First-principles data

HSE06 on r2SCAN geometries predicts that an O atom (bonded to 3 In and 1 Zn; 2.84 Å from the defect) at an O vacancy holding two H (charge +2; as one H on metal and a hydroxyl; the missing O was bonded to 1 In and 2 Zn; nearest metals Zn at 1.9 Å, In at 2.2 Å, Zn at 2.4 Å, In at 3.1 Å and Zn at 3.6 Å) in amorphous In-Ga-Zn oxide (In:Ga:Zn = 2:1:3) (remark: such values missed their lab check; a learned potential made the glass) has a ¹⁷O quadrupole coupling C_Q (eQV_zz/h) of 2.23 MHz. r²SCAN gives an O atom (of a hydroxyl; neighbours Ga at 1.94 Å (which has 5 O), Ga at 2.00 Å (5 O); H at 0.971 Å; 0.97 Å from the defect) at an O vacancy holding two H (charge +2; as one H on metal and a hydroxyl; the missing O was bonded to 1 In, 1 Ga and 2 Zn; nearest metals Ga at 1.7 Å, Zn at 2.1 Å, Zn at 2.3 Å, In at 2.8 Å and Ga at 3.5 Å) in amorphous In-Ga-Zn oxide (In:Ga:Zn = 1:3:2) (remark: such values missed their lab check; a learned potential made the glass) a ¹⁷O quadrupole coupling C_Q (eQV_zz/h) of 7.61 MHz and an EFG asymmetry parameter η of 0.63. HSE06 on r2SCAN geometries gives an O atom (bonded to 1 In, 1 Ga and 2 Zn; 2.82 Å from the defect) at an O vacancy (charge 0; the missing O was bonded to 1 In, 1 Ga and 1 Zn; nearest metals Zn at 1.5 Å, Ga at 1.7 Å, In at 2.7 Å, Zn at 3.2 Å and Zn at 3.4 Å) in amorphous In-Ga-Zn oxide (In:Ga:Zn = 5:1:6) (remark: such values missed their lab check; a learned potential made the glass; it may ionize in a larger cell) a ¹⁷O quadrupole coupling C_Q (eQV_zz/h) of 2.56 MHz. LAK on r2SCAN geometries predicts that an O atom (bonded to 2 In, 1 Ga and 1 Zn; to 2 In and 1 Ga without the defect; 3.23 Å from the defect) at interstitial H (charge -1; as a hydroxyl; nearest metals Ga at 2.4 Å, In at 2.6 Å, Zn at 2.7 Å, In at 2.7 Å and In at 2.9 Å) in amorphous indium gallium zinc oxide with an atomic ratio of In:Ga:Zn = 3:1:2 (remark: such values missed their lab check; a learned potential made the glass; metals trap two of the electrons, and in HSE06 such forms are almost never as stable as charge +1; includes a lasting rearrangement of the glass) has a ¹⁷O quadrupole coupling C_Q (eQV_zz/h) of 3.39 MHz. LAK on r2SCAN geometries gives an O atom (bonded to 1 In and 2 Ga; 2.76 Å from the defect) at interstitial H (charge -1; as H on metal; nearest metals In at 1.8 Å, Ga at 2.7 Å, Zn at 2.9 Å, Ga at 2.9 Å and In at 2.9 Å) in amorphous InGaZnO4 generated with a cooling rate of 3 K/ps (remark: such values missed their lab check; a learned potential made the glass; usually not the lowest form at this charge; includes a lasting rearrangement of the glass) a ¹⁷O quadrupole coupling C_Q (eQV_zz/h) of 4.67 MHz. LAK on r2SCAN geometries predicts that an O atom (bonded to 1 In and 2 Ga; to 3 Ga without the defect; 3.26 Å from the defect) at interstitial H (charge -1; as a hydroxyl; nearest metals Zn at 2.5 Å, Ga at 2.5 Å, Ga at 2.6 Å, Ga at 2.8 Å and Ga at 3.2 Å) in amorphous indium gallium zinc oxide with an atomic ratio of In:Ga:Zn = 2:3:1 (remark: such values missed their lab check; a learned potential made the glass; metals trap two of the electrons, and in HSE06 such forms are almost never as stable as charge +1) has a ¹⁷O quadrupole coupling C_Q (eQV_zz/h) of 4.70 MHz. r²SCAN predicts that an O atom (bonded to 3 Ga; 3.10 Å from the defect) at an O vacancy (charge +2; the missing O was bonded to 4 Ga; nearest metals Ga at 1.9 Å, Ga at 2.1 Å, Ga at 2.4 Å, Ga at 2.6 Å and Ga at 3.1 Å) in amorphous Ga2O3 (remark: such values missed their lab check; a learned potential made the glass) has a ¹⁷O quadrupole coupling C_Q (eQV_zz/h) of 5.26 MHz and an EFG asymmetry parameter η of 0.59. r²SCAN gives an O atom (bonded to 3 In at 2.03 to 2.09 Å) in amorphous indium gallium zinc oxide with an atomic ratio of In:Ga:Zn = 3:1:1 (non-defective cell, melt-quench realization 2) (remark: such values missed their lab check; a learned potential made the glass) a ¹⁷O quadrupole coupling C_Q (eQV_zz/h) of 4.93 MHz and an EFG asymmetry parameter η of 0.35. LAK on r2SCAN geometries gives an O atom (bonded to 3 In; 3.08 Å from the defect) at an O vacancy holding one H (charge -1; as H on metal; the missing O was bonded to 3 In and 1 Ga; nearest metals Ga at 1.6 Å, In at 2.2 Å, In at 2.4 Å, In at 2.5 Å and Ga at 3.4 Å) in amorphous indium gallium zinc oxide with an atomic ratio of In:Ga:Zn = 2:1:2 (remark: such values missed their lab check; a learned potential made the glass; it may ionize in a larger cell; metals trap two of the electrons, and in HSE06 such forms are almost never as stable as charge +1; includes a lasting rearrangement of the glass) a ¹⁷O quadrupole coupling C_Q (eQV_zz/h) of 4.77 MHz. HSE06 on r2SCAN geometries predicts that an O atom (bonded to 2 In and 2 Ga at 1.88 to 2.23 Å) in amorphous In-Ga oxide (In:Ga = 1:1) (defect-free, quenched sample 2) (remark: such values missed their lab check; a learned potential made the glass) has a ¹⁷O quadrupole coupling C_Q (eQV_zz/h) of -1.89 MHz. LAK on r2SCAN geometries gives an O atom (bonded to 3 In at 2.06 to 2.10 Å) in amorphous indium gallium zinc oxide with an atomic ratio of In:Ga:Zn = 5:1:3 (non-defective cell, melt-quench realization 4) (remark: such values missed their lab check; a learned potential made the glass) a ¹⁷O quadrupole coupling C_Q (eQV_zz/h) of 4.45 MHz. HSE06 on r2SCAN geometries gives an O atom (bonded to 2 In and 1 Ga; 2.70 Å from the defect) at an O vacancy (charge 0; the missing O was bonded to 2 In and 2 Ga; nearest metals Ga at 1.8 Å, In at 1.9 Å, Ga at 2.2 Å, In at 2.7 Å and Ga at 3.3 Å) in amorphous ternary oxide containing indium and gallium in a mole ratio of 3 to 1 (remark: such values missed their lab check; a learned potential made the glass; it may ionize in a larger cell) a ¹⁷O quadrupole coupling C_Q (eQV_zz/h) of 4.34 MHz. HSE06 on r2SCAN geometries gives an O atom (bonded to 2 In and 1 Zn; 2.57 Å from the defect) at an O vacancy (charge 0; the missing O was bonded to 3 In and 1 Zn; nearest metals In at 1.2 Å, Zn at 2.1 Å, In at 2.3 Å, In at 3.1 Å and In at 3.2 Å) in amorphous In-Zn oxide (In:Zn = 1:2) (remark: such values missed their lab check; a learned potential made the glass; the structure isn't a minimum in HSE06; the sign means little, as η is near 1) a ¹⁷O quadrupole coupling C_Q (eQV_zz/h) of 4.18 MHz. LAK on r2SCAN geometries predicts that an O atom (bonded to 3 Ga; 2.83 Å from the defect) at an O vacancy holding two H (charge +2; as one H on metal and a hydroxyl; the missing O was bonded to 3 Ga; nearest metals Ga at 2.0 Å, Ga at 2.2 Å, Ga at 2.6 Å, Ga at 3.2 Å and Ga at 3.4 Å) in amorphous ternary oxide containing indium and gallium in a mole ratio of 1 to 5 (remark: such values missed their lab check; a learned potential made the glass) has a ¹⁷O quadrupole coupling C_Q (eQV_zz/h) of 5.32 MHz. LAK on r2SCAN geometries gives an O atom (bonded to 3 Ga and 1 Zn; to 2 Ga and 1 Zn without the defect; 2.32 Å from the defect) at interstitial H (charge +1; as a hydroxyl; nearest metals Ga at 2.3 Å, Ga at 2.4 Å, Ga at 2.5 Å, Ga at 2.5 Å and Ga at 3.1 Å) in amorphous Ga-Zn oxide (Ga:Zn = 5:1) (remark: such values missed their lab check; a learned potential made the glass; the sign means little, as η is near 1) a ¹⁷O quadrupole coupling C_Q (eQV_zz/h) of 2.26 MHz. LAK on r2SCAN geometries gives an O atom (bonded to 3 In and 1 Ga; 3.80 Å from the defect) at an O vacancy holding two H (charge 0; as two H on metals; the missing O was bonded to 4 In; nearest metals In at 2.1 Å, In at 2.2 Å, In at 2.3 Å, In at 2.3 Å and In at 3.4 Å) in amorphous indium gallium zinc oxide with an atomic ratio of In:Ga:Zn = 10:1:1 (remark: such values missed their lab check; a learned potential made the glass) a ¹⁷O quadrupole coupling C_Q (eQV_zz/h) of -1.39 MHz. r²SCAN gives an O atom (bonded to 1 Ga and 3 Zn; 3.64 Å from the defect) at interstitial H (charge -1; as H on metal; nearest metals Zn at 1.7 Å, Zn at 2.0 Å, Zn at 2.2 Å, Zn at 3.0 Å and Ga at 3.2 Å) in amorphous ternary oxide containing gallium and zinc in a mole ratio of 1 to 5 (remark: such values missed their lab check; a learned potential made the glass; usually not the lowest form at this charge) a ¹⁷O quadrupole coupling C_Q (eQV_zz/h) of 2.88 MHz and an EFG asymmetry parameter η of 0.70. LAK on r2SCAN geometries predicts that an O atom (bonded to 4 Ga; 2.88 Å from the defect) at an O vacancy holding one H (charge -1; as H on metal; the missing O was bonded to 3 Ga; nearest metals Ga at 1.8 Å, Ga at 2.2 Å, Ga at 2.4 Å, Ga at 2.8 Å and Zn at 3.2 Å) in amorphous indium gallium zinc oxide with an atomic ratio of In:Ga:Zn = 1:4:1 (remark: such values missed their lab check; a learned potential made the glass; it may ionize in a larger cell; metals trap two of the electrons, and in HSE06 such forms are almost never as stable as charge +1) has a ¹⁷O quadrupole coupling C_Q (eQV_zz/h) of 2.55 MHz. r²SCAN predicts that an O atom (bonded to 1 In and 2 Ga; 2.44 Å from the defect) at an O vacancy holding one H (charge +1; as H on metal; the missing O was bonded to 3 In and 1 Ga; nearest metals In at 2.1 Å, Ga at 2.1 Å, In at 2.4 Å, In at 2.6 Å and In at 3.3 Å) in amorphous In-Ga oxide (In:Ga = 2:1) (remark: such values missed their lab check; a learned potential made the glass) has a ¹⁷O quadrupole coupling C_Q (eQV_zz/h) of 5.08 MHz and an EFG asymmetry parameter η of 0.34. LAK on r2SCAN geometries gives an O atom (bonded to 1 Ga and 3 Zn; 3.80 Å from the defect) at an O vacancy (charge +2; the missing O was bonded to 1 Ga and 3 Zn; nearest metals Ga at 2.5 Å, Zn at 2.6 Å, Zn at 2.7 Å, Zn at 2.8 Å and Ga at 3.6 Å) in amorphous ternary oxide containing gallium and zinc in a mole ratio of 1 to 1 (remark: such values missed their lab check; a learned potential made the glass; includes a lasting rearrangement of the glass) a ¹⁷O quadrupole coupling C_Q (eQV_zz/h) of 4.01 MHz. LAK on r2SCAN geometries gives an O atom (bonded to 3 In and 1 Zn; 3.62 Å from the defect) at an O vacancy holding one H (charge -1; as H on metal; the missing O was bonded to 3 In; nearest metals In at 1.5 Å, In at 2.1 Å, In at 2.4 Å, Zn at 2.4 Å and In at 3.6 Å) in amorphous ternary oxide containing indium and zinc in a mole ratio of 2 to 1 (remark: such values missed their lab check; a learned potential made the glass; it may ionize in a larger cell; metals trap two of the electrons, and in HSE06 such forms are almost never as stable as charge +1; includes a lasting rearrangement of the glass) a ¹⁷O quadrupole coupling C_Q (eQV_zz/h) of 2.72 MHz. LAK on r2SCAN geometries predicts that an O atom (bonded to 4 Zn; 1.81 Å from the defect) at an O vacancy holding two H (charge +2; as one H on metal and a hydroxyl; the missing O was bonded to 3 In and 1 Zn; nearest metals Zn at 1.9 Å, In at 2.2 Å, In at 2.2 Å, In at 2.7 Å and Zn at 3.3 Å) in amorphous ternary oxide containing indium and zinc in a mole ratio of 1 to 1 (remark: such values missed their lab check; a learned potential made the glass; the structure isn't a minimum in HSE06) has a ¹⁷O quadrupole coupling C_Q (eQV_zz/h) of 2.04 MHz. r²SCAN gives an O atom (bonded to 4 Zn; 2.65 Å from the defect) at an O vacancy holding one H (charge +1; as H on metal; the missing O was bonded to 2 Ga and 2 Zn; nearest metals Ga at 1.8 Å, Ga at 2.3 Å, Zn at 2.3 Å, Zn at 2.5 Å and Zn at 3.2 Å) in amorphous indium gallium zinc oxide with an atomic ratio of In:Ga:Zn = 1:3:6 (remark: such values missed their lab check; a learned potential made the glass) a ¹⁷O quadrupole coupling C_Q (eQV_zz/h) of -2.46 MHz and an EFG asymmetry parameter η of 0.64. HSE06 on r2SCAN geometries gives an O atom (bonded to 1 In and 3 Zn at 1.95 to 2.09 Å) in amorphous In-Zn oxide (In:Zn = 1:3) (defect-free, quenched sample 2) (remark: such values missed their lab check; a learned potential made the glass) a ¹⁷O quadrupole coupling C_Q (eQV_zz/h) of -1.93 MHz.